- ordered Hf₀.₂₅Zr₀.₇₅Sb [P3m1]: DFT-r2SCAN product of resistivity and electron mean free path along the least favourable axis 43.4 ×10⁻¹⁶ Ω m²
- ordered Hf₀.₅Ti₀.₅P [P6₃mc]: DFT-r2SCAN L* (CIELAB colour) 75, a* (CIELAB colour) 2, b* 5, C* 5
- Cu₉Gd₂Mn₃P₇ [P6̄], 155Gd Mössbauer spectrum: DFT-r2SCAN ⟨δ⟩ relative to the SmPd₃ source 0.66 mm/s
- Y₃Zn₁₁ [Immm]: DFT-r2SCAN free-carrier plasma frequency 4.16 eV, root-mean-square Fermi velocity 5.29 ×10⁵ m/s, λ × ρ0 16.3 ×10⁻¹⁶ Ω m², minimum plasma frequency 3.48 eV, maximum plasma frequency 5.12 eV, ρ0λ along the best axis 11.7 ×10⁻¹⁶ Ω m²